Within r2SCAN, interstitial Cl in RuAl in Pm-3m (most stable site, Cl next to 2 Al and 4 Ru, Cl taken from Cl2 gas) (remark: not checked against measurements) is found to have a solution energy (without zero-point energy) of 4.62 eV and a solution energy (with zero-point energy) of 4.67 eV.

Within rev-vdW-DF2 on r2SCAN+rVV10 geometries, one Cl2 molecule in compacted amorphous SiO$_{2}$ (at one cell's lowest site, centred 2.18 Å from the nearest atom of the undisturbed glass, closest contact Cl to O 2.44 Å) (remark: not checked against measurements; the glass is a bond-switching model; for the intact gas, which may also react with the glass) is found to have a solution energy (from the free gas, negative if bound) of 1.02 eV.

Within r2SCAN, $\mathrm{Mo_{i}}$ in TiTaN$_{2}$ in I4$_{1}$/amd, tetragonal (an ordered alloy) (remark: not checked against measurements) is found to have a solution energy (against bulk Mo) of 8.22 eV.

Within r2SCAN, $\mathrm{Ni_{C}}$ in TaC in Fm$\bar{3}$m, cubic (remark: not checked against measurements) is found to have a solution energy (against bulk Ni and diamond) of 2.53 eV.

Within r2SCAN, $\mathrm{Hf_{Ti}}$ in TiAl$_{3}$ in I4/mmm, tetragonal (rich limits set by the pure elements or spontaneous vacancies, ignoring other compounds) (remark: not checked against measurements) is found to have a solution energy (Ti-rich, Hf from bulk Hf) of 0.14 eV and a solution energy (Al-rich, Hf from bulk Hf) of -1.60 eV.

O trapped at a vacancy of Pt in PtAl2 in Fm-3m (O next to 3 Al, including the vacancy's formation, O taken from H2O with release of H2, removed Pt referred to the pure element) was studied in r2SCAN (remark: not checked against measurements), where its solution energy (without zero-point energy) equals 2.23 eV and its solution energy (with zero-point energy) equals 1.99 eV.

F trapped at a vacancy of Si in TiSi2 in Fddd (F next to 2 Ti and 1 Si, including the vacancy's formation, F taken from HF with release of H2, removed Si referred to the pure element) was studied in RPBE on rescaled r2SCAN geometries (remark: not checked against measurements), where its solution energy (without zero-point energy) equals 2.49 eV and its solution energy (with zero-point energy from r2SCAN) equals 2.42 eV.

One He atom in sp²-bonded amorphous phase of BN (at one cell's lowest site, centred 2.76 Å from the nearest atom of the undisturbed glass, closest contact He to B 2.76 Å) was studied in r2SCAN+rVV10 (remark: not checked against measurements; the glass is a bond-switching model), where its solution energy (from the free gas, negative if bound) equals -0.02 eV and its zero-point correction to the solution energy equals 0.03 eV.

Within r2SCAN+rVV10 on rescaled r2SCAN geometries, one S atom captured by the Si monovacancy in NiSi in Pnma, orthorhombic (S next to 6 Ni and 2 Si, including the vacancy's formation, S taken from H2S with release of H2, removed Si referred to the pure element) (remark: not checked against measurements) is found to have a solution energy (without zero-point energy) of 1.15 eV and a solution energy (with zero-point energy from r2SCAN) of 1.06 eV.

$\mathrm{Sn_{Si}}$ in Ti$_{5}$Si$_{3}$ in P6$_{3}$/mcm, hexagonal was studied in PBEsol on r2SCAN geometries (remark: not checked against measurements), where its solution energy (against bulk Sn and bulk Si) equals 1.52 eV.

an extra Cu atom in hydrogenated amorphous silicon carbonitride (SiCN:H) with 39% H (charge +2, Fermi level at mid-gap, mean over cells' lowest sites) was studied in DD-PBE0 on r2SCAN geometries (remark: not checked against measurements; the glass is a bond-switching model; an electronic state is unsure; the glass settled further in some cells), where its solution energy (against a free Cu atom) equals 1.26 eV.

Within RPBE on r2SCAN geometries, aluminum interstitial in amorphous Ni$_{50}$Zr$_{50}$ (relaxed from the largest voids, mean over sites) (remark: not checked against measurements; a learned potential made the glass) is found to have a solution energy (against bulk Al) of -0.56 eV and a solution energy at the easiest hop's saddle (against bulk Al) of 0.37 eV.

Within r2SCAN, $\mathrm{Mn_{i}}$ in TiC in Fm$\bar{3}$m, cubic (remark: not checked against measurements) is found to have a solution energy (against bulk Mn) of 6.29 eV.

$\mathrm{Pt_{Ti}}$ in TiN in Fm$\bar{3}$m, cubic was studied in optB86b-vdW on r2SCAN geometries (remark: not checked against measurements), where its solution energy (against bulk Pt and bulk Ti) equals 7.48 eV.

copper interstitial in amorphous Ge$_{2}$As$_{3}$Se$_{5}$ (charge 0, mean over cells' lowest sites) was studied in DD-PBE0 on r2SCAN geometries (remark: not checked against measurements; a learned potential made the glass; the guest binds to a flaw of the glass in some cells; charge or spin leaves the guest in some cells), where its solution energy (against a free Cu atom) equals -2.98 eV.

Interstitial F in Ir in Fm-3m (most stable site, F next to 4 Ir, F taken from HF with release of H2) was studied in RPBE on rescaled r2SCAN geometries (remark: not checked against measurements), where its solution energy (without zero-point energy) equals 7.20 eV and its solution energy (with zero-point energy from r2SCAN) equals 7.18 eV.

Within optB86b-vdW on r2SCAN geometries, Ni on Ta's site in Ta2N in P-31m (remark: not checked against measurements) is found to have a solution energy (against bulk Ni and bulk Ta) of 2.18 eV.

One Kr atom in Si$_{28}$B$_{6}$P$_{4}$O$_{75}$ model of BPSG with three B and two P for every 14 Si (at one cell's lowest site, centred 2.9 Å from the nearest atom of the undisturbed glass, closest contact Kr to O 3.12 Å) was studied in rev-vdW-DF2 on r2SCAN+rVV10 geometries (remark: not checked against measurements; the glass is a bond-switching model), where its solution energy (from the free gas, negative if bound) equals -0.12 eV.

$\mathrm{W_{Ta}}$ in TaSi$_{2}$ in P6$_{2}$22, hexagonal was studied in PBEsol on r2SCAN geometries (remark: not checked against measurements), where its solution energy (against bulk W and bulk Ta) equals 0.65 eV.

Within rev-vdW-DF2 on r2SCAN+rVV10 geometries, one He atom in porous organosilicate glass (SiCOH) with a CH3:Si ratio of 2:3 (Si$_{27}$C$_{18}$O$_{45}$H$_{54}$ model) (at one cell's lowest site, centred 2.78 Å from the nearest atom of the undisturbed glass, closest contact He to H 2.80 Å) (remark: not checked against measurements; the glass is a bond-switching model) is found to have a solution energy (from the free gas, negative if bound) of -0.04 eV.

Within PBEsol on r2SCAN geometries, $\mathrm{Ta_{i}}$ in WSi$_{2}$ in I4/mmm, tetragonal (remark: not checked against measurements; may not be converged with the cell's size; it pushes an atom of W off its site) is found to have a solution energy (against bulk Ta) of 8.02 eV.

an extra Zn atom in amorphous SiO2 with one OH group to six Si (charge +1, Fermi level at mid-gap, mean over cells' lowest sites) was studied in PBEsol on r2SCAN geometries (remark: not checked against measurements; the glass is a bond-switching model), where its solution energy (against bulk Zn) equals 1.87 eV and its solution energy (against a free Zn atom) equals 0.29 eV.

$\mathrm{Ru_{Al}}$ in Ti$_{2}$AlC in P6$_{3}$/mmc, hexagonal was studied in r2SCAN (remark: not checked against measurements), where its solution energy (against bulk Ru and bulk Al) equals 1.34 eV.

Within RPBE on r2SCAN geometries, $\mathrm{Au_{Si}}$ in MoSi$_{2}$ in I4/mmm, tetragonal (remark: not checked against measurements; may not be converged with the cell's size) is found to have a solution energy (against bulk Au and bulk Si) of 2.60 eV.